Computed values

When LiGaAl intermetallic (I4<sub>1</sub>/amd, #141) is calculated with r2SCAN meta-GGA, the magnetic moment is 0.0 Bohr magnetons per atom.
We ran r²SCAN+rVV10 on CsPbH<sub>3</sub> (cesium lead hydride) (Pm-3m, #221) and found that its magnetic moment is 0.0 Bohr magnetons per atom.
When Pb(N<sub>3</sub>)Cl (P2<sub>1</sub>/m, #11) is calculated with r²SCAN+rVV10, the magnetic moment is 0.0 Bohr magnetons per atom.
We ran r2SCAN meta-GGA on TiNb<sub>2</sub>B<sub>2</sub> (titanium niobium boride) (P4/mbm, #127) and found that its magnetic moment is 0.0 Bohr magnetons per atom.
When RbCuTe<sub>2</sub> (rubidium copper telluride) (P4/nmm, #129) is calculated with r²SCAN+rVV10, the magnetic moment is 0.0 Bohr magnetons per atom.
We ran r2SCAN meta-GGA on antifluorite Be2B (Fm-3m) and found that its magnetic moment is 0.0 Bohr magnetons per atom.
We ran r2SCAN meta-GGA on CsRbS (cesium rubidium sulfide) (F-43m, #216) and found that its magnetic moment is 0.0 Bohr magnetons per atom.
We ran r2SCAN meta-GGA on CsKTeSe<sub>2</sub> (Cmc2<sub>1</sub>, #36) and found that its magnetic moment is 0.0 Bohr magnetons per atom.
We ran optB86b-vdW on PdPtHfS<sub>6</sub> (palladium platinum hafnium sulfide) (Cm, #8) and found that its magnetic moment is 0.0 Bohr magnetons per atom.
When AgSbP<sub>2</sub>Se<sub>6</sub> (R3, #146) is calculated with r²SCAN+rVV10, the magnetic moment is 0.0 Bohr magnetons per atom.
We ran r2SCAN meta-GGA on RaPdPtO<sub>4</sub> (radium palladium platinum oxide) (Pnma, #62) and found that its magnetic moment is 0.0 Bohr magnetons per atom.
We ran r²SCAN+rVV10 on Li<sub>2</sub>MoO<sub>3</sub>S (Pmn2<sub>1</sub>, #31) and found that its magnetic moment is 0.0 Bohr magnetons per atom.
We ran r²SCAN+rVV10 on BaAlGeF (P3m1, #156) and found that its magnetic moment is 0.0 Bohr magnetons per atom.
When Ba2CdSe3 (Pnma) is calculated with r²SCAN+rVV10, the magnetic moment is 0.0 Bohr magnetons per atom.
When Ni3CdInS2 (R-3m) is calculated with r2SCAN meta-GGA, the magnetic moment is 0.0 Bohr magnetons per atom.
When RbTaB<sub>6</sub>O<sub>12</sub> (R-3, #148) is calculated with r²SCAN+rVV10, the magnetic moment is 0.0 Bohr magnetons per atom.